According to a collision-limit estimate on ωB97M-V//PBE0-D3(BJ), the gas-phase reaction Fe(dmae)3 → Fe(dmae)2 + dmae (dmae: 2-dimethylaminoethoxo) (remark: not checked against measurements; a ground state's spin is unsure) has a common logarithm of an upper bound on the high-pressure-limit rate constant in s⁻¹ at 200 °C of -7.1, a common logarithm of an upper bound on the high-pressure-limit rate constant in s⁻¹ at 300 °C of -2.2 and a common logarithm of an upper bound on the high-pressure-limit rate constant in s⁻¹ at 400 °C of 1.3.
According to HSE06 (partly with r2SCAN force constants) + T-matrix and Boltzmann transport, Si substituting for As (Si_As) in InAs (charge -1, no free-carrier scattering, 1e20 defects/cm³) (remark: the same calculation in r2SCAN missed its lab check on dopants that give free carriers) has a κL (300 K, defect mass perturbation only) of 25.3 W m⁻¹ K⁻¹.
According to HSE06, Cr substituting for Hf (Cr_Hf) in ordered Hf0.5Zr0.5O2 in Pc (an ordered alloy, in its lowest form at each charge) (remark: the supercell may bias an open shell's anisotropy; not checked against measurements) has a defect level E(0/-1) − Ev, hydrostatic strain with ΔV/V₀ = -1.5% of 1.703 eV, a defect level E(0/-1) − Ev, hydrostatic strain with ΔV/V₀ = +1.5% of 1.633 eV, a (0/-1) charge transition level above the VBM at -2% biaxial strain in the (001) plane of 1.685 eV, a (0/-1) charge transition level above the VBM at +2% biaxial strain in the (001) plane of 1.685 eV, a thermodynamic transition level ε(0/-1) relative to the valence band maximum, uniaxial stress along [100] giving -1% strain of 1.622 eV and a thermodynamic transition level ε(0/-1) relative to the valence band maximum, uniaxial stress along [100] giving +1% strain of 1.705 eV.
According to r2SCAN-D4//PBE0-D3(BJ), the gas-phase reaction SI2 → SI + I (remark: not checked against measurements; spin-orbit coupling is treated only roughly) has a bond dissociation enthalpy, ΔH_298 of 147.3 kJ mol⁻¹.
According to r2SCAN, N on O's site in amorphous In-Ga-Zn oxide (In:Ga:Zn = 2:1:3) (at an O site originally bonded to Ga at 1.89 Å, In at 2.09 Å, In at 2.19 Å) (remark: a learned potential made the glass; not checked against measurements, and a related check on crystals missed; the RPA puts such levels lower in energy; one site in one model; may include the glass's own relaxation) has a (+/-) charge transition level below the CBM of 0.17 eV.
At the r2SCAN+rVV10//rev-vdW-DF2 level, the elementary step NH3* + * → NH2* + H* on TaSi2(10-12) with Si termination (remark: the same calculation in rev-vdW-DF2 missed its lab check) shows an activation energy (Ea) relative to the adsorbed reactant state of 1.05 eV and an ETS relative to the gas-phase reactant of 0.07 eV.
At the CCSD(T)//ωB97X-D3(BJ) level, the gas-phase dissociative electron attachment e⁻ + GaMeCl → GaCl⁻ + CH3 (remark: not checked against measurements) shows a thermochemical onset at 0 K of 0.62 eV.
According to HSE06//r2SCAN+rVV10, the reaction H(surface) + HF(g) → F(surface) + H2(g) on Si(100)-(2×1):H (one H on each dimer atom) with 5.1 H per nm² replaced by F (1.18 nm² cell) (remark: r2SCAN+rVV10 missed its lab check on metals) has an integral reaction energy at this coverage, averaged from zero coverage of -0.80 eV and a mean reaction energy between 3.4 nm⁻² and this coverage of -0.76 eV.
At the transition-state theory on r2SCAN+rVV10 level, MoCl5 adsorbed on a full inhibitor layer of butylphosphonic acid (bound by BuPO3H2 + OH* → PC4H10O3* + H2O; 5.6 per nm²), less one molecule per cell, on model native oxide of Cu: Cu2O(100), bridging OH coverage 5.6 per nm² (1.43 nm² cell) (remark: not checked against measurements; its electronic state is in doubt; the adsorbed precursor is ionized, so this holds only at about one per cell; the reference layer relaxed to a lower form; with estimated vibrations) shows an Arrhenius parameter Ea of molecular desorption at 400 °C of 1.15 eV, a log10 of the desorption prefactor of the molecularly adsorbed species in s⁻¹ at 400 °C of 16.4, a log10 of the rate coefficient for molecular desorption in s⁻¹ at 250 °C of 5.3, a log10 of the rate coefficient for molecular desorption in s⁻¹ at 400 °C of 7.8 and a log10 of the rate coefficient for molecular desorption in s⁻¹ at 550 °C of 9.3.
At the r2SCAN+rVV10 level, the reaction Si-O + HBr → Si-Br + H-O of one molecule with one Si-O bond in P2O5-SiO2 glass with an atomic ratio Si:P of 8:1 (model composition Si32P4O74) (at one 1.63 Å bond picked for a low product, with the attacked Si bonded to 4 O, and the leaving O to 2 Si at an angle of 137° to the bond, at the transition state) (remark: the glass is a bond-switching model) shows a partial charge of the attacked silicon from Bader analysis of 3.20 e, a QTAIM charge of the leaving O atom of -1.54 e, an AIM charge on the bromine atom from the reactant molecule of -0.67 e and a Bader effective charge of the H atom that undergoes transfer of 0.66 e.
At the rev-vdW-DF2//r2SCAN+rVV10 level, the reaction HfCl4 → HfCl3* + Cl* at a full inhibitor layer of 2,2,6,6-tetramethyl-3,5-heptanedione (enol) (bound by Hthd → C11H19O2* + ½ H2; 1.9 per nm²), less one molecule per cell, on clean Ru(0001) surface (1.57 nm² cell) (remark: not checked against measurements) shows an ETS relative to the separated reactants of -2.33 eV, an activation barrier from the adsorbed state of 0.14 eV, a transition-state destabilization by the inhibitor (positive if raised), inhibited minus uninhibited surface at their respective best sites of 0.00 eV and an energy change of reaction from isolated reactants to adsorbed products of -2.44 eV.
According to r2SCAN+rVV10, the band of the rock of CH3 bonded to N (the lower in wavenumber of 2 such; 4 modes per cell) at the reacting site after the step O-H* + Hf(NEtMe)4 → O-Hf(NEtMe)3* + HNEtMe on α-cristobalite SiO2(101) with 4.9 single silanols per nm² (1.6 nm² cell) (remark: such values missed their lab check in r2SCAN+rVV10; the product may have lower forms) has a harmonic wavenumber of the lowest mode in the band of 1109 cm⁻¹ and an ω_harm (highest mode of the band) of 1146 cm⁻¹.